1. InAgCs₂At₆ in Fm3̄m: r2SCAN+rVV10 intensity reflection coefficient at 450 nm 19 %, intensity reflection coefficient at 550 nm 14 %, intensity reflection coefficient at 633 nm 15 %, intensity reflection coefficient at 650 nm 16 %
2. C₅H₆N₂O₂S in P1̄: r2SCAN+rVV10 theoretical slope of the minimum direct gap vs. ln(V/V0) 1.94 eV, B 13.3 GPa
3. AlFe₅Si₄ in P4/mmm: r²SCAN volume-normalized absorption cross section of a small nanosphere in water (400–700 nm) 12 μm²/μm³, volume-normalized absorption cross section of a small nanosphere in water (700–1350 nm) 6.0 μm²/μm³
4. NbLaO₄ in I4₁/a: r²SCAN (remark: elastically unstable) density 5.78 g cm⁻³ [experimental value: NbLaO4 (monoclinic, C2/c): density = 5.906 g/cm³ (powder, X-ray density, XRD unit cell)]
5. RhFr₄O₄ in C2/m: r2SCAN+rVV10 closest Rh–O contact distance 1.91 Å, closest Fr–O contact distance 2.96 Å
6. Sc₂LaO₄ in Fd3̄m: r²SCAN oxygen 2p occupation number per atom 4.9, occupied O 2p band center relative to the Fermi level -6.38 eV
7. PuLa₂N₄ in Pbam: r²SCAN me* (DOS) 6.4 mₑ, CB effective density of states at room temperature 4.1e+20 per cm³, splitting between the lowest CB and the next like-spin CB 0.00 eV, effective mass of holes 11 mₑ, valence-band density-of-states effective mass 18 mₑ, effective DOS Nv (T = 300 K) 1.9e+21 per cm³
8. VW2Mn5B2 in P4/mbm: r²SCAN saturation magnetization 0.31 T, spin polarization at the Fermi level -63 %
9. C6H4Cu2N4S2 in P21/c: r2SCAN+rVV10 copper 3d occupation number per atom 9.7, occupied Cu 3d band centre relative to the VBM -1.56 eV, carbon 2p occupation number per atom 2.4, occupied C 2p band centre relative to the VBM -6.32 eV, nitrogen 2p occupation number per atom 3.5, occupied N 2p band centre relative to the VBM -5.75 eV
10. Pd5Au5Zn2 in C2/m: r²SCAN closest Pd–Zn contact distance 2.67 Å, closest Au–Zn contact distance 2.73 Å, closest Pd–Au contact distance 2.74 Å, nearest-neighbour Pd–Pd distance 2.83 Å
11. SnAg₃Ba₃ in C2/m: r²SCAN DOS at EF with SOC 0.49 per eV per atom
12. HgBiCsCl₆ in P312: HSE theoretical bandgap energy 4.11 eV
13. AlPt₂LaSi in P4/nmm: r²SCAN DOS(EF) 0.60 per eV per atom
14. Ti₇Ca₂O₁₆ in R3̄: r²SCAN compression modulus 209 GPa
15. Zr₂MnK₃Te₆ in C2/m: r2SCAN+rVV10 electron effective mass me* at 3° from a 0.56 mₑ, me* at 3° from the ab-plane normal 1.9 mₑ, electron effective mass along [010] 3.2 mₑ
16. CaZn2Ga4 in C2/m: r²SCAN zinc 3d occupation number per atom 10, occupied Zn 3d band center relative to the Fermi level -7.74 eV, gallium 4s occupation number per atom 1.2, occupied Ga 4s band center relative to the Fermi level -6.58 eV, gallium 4p occupation number per atom 2.5, occupied Ga 4p band center relative to the Fermi level -3.39 eV
17. K2Ga2Se3 in C2/m: HSE theoretical bandgap energy 2.12 eV
18. NiCuIO₆ in P4₂nm: r²SCAN oxygen 2p occupation number per atom 4.9, occupied O 2p band center relative to the Fermi level -3.62 eV
19. C₁₃H₂₀BrNO₂ in P1̄: r2SCAN+rVV10 average atomic basin volume of carbon from Bader analysis 9.4 Å^3, average atomic basin volume of hydrogen from Bader analysis 5.9 Å^3, average atomic basin volume of oxygen from Bader analysis 16.8 Å^3, average atomic basin volume of nitrogen from Bader analysis 7.2 Å^3, average atomic basin volume of bromine from Bader analysis 41.7 Å^3
20. Pt₅PdHf₂ in Pbam: r²SCAN intraband plasma frequency 2.38 eV, rms electron group velocity at EF 7.73 ×10⁵ m/s, ρ·λ 73.5 ×10⁻¹⁶ Ω m², smallest principal plasma frequency 2.35 eV, max. plasma freq. 2.41 eV, resistivity–mean free path product along the best axis 72.7 ×10⁻¹⁶ Ω m²
21. Sn₁₁La₅ in Immm: r²SCAN Fermi-level DOS projected onto La 5d orbitals (per eV per La atom) 0.54, Fermi-level DOS projected onto La 4f orbitals (per eV per La atom) 0.081, Fermi-level DOS projected onto Sn 5s orbitals (per eV per Sn atom) 0.035, Fermi-level DOS projected onto Sn 5p orbitals (per eV per Sn atom) 0.35
22. ZrOF₂ in Pca2₁: r2SCAN+rVV10 unsigned quadrupole coupling constant (QCC) of O 2.13 MHz, highest-frequency O NQR line 0.631 MHz
23. Ga₄PdMg₅ in P4/mmm: r²SCAN modulus of rigidity (G) 16.4 GPa, E-modulus 45.1 GPa, ν 0.38, density 4.68 g cm⁻³, B 60.1 GPa, A^U 5.8
24. NbWPd in P4/nmm: r²SCAN (remark: metallic, and in good metals electrons carry most of the heat) B/G ratio 2.74, longitudinal wave speed cL 5.16 km s⁻¹, transverse acoustic velocity 2.56 km s⁻¹, average speed of sound 2.87 km s⁻¹, Debye temperature θD 338 K, minimum phonon thermal conductivity 0.89 W/(m·K)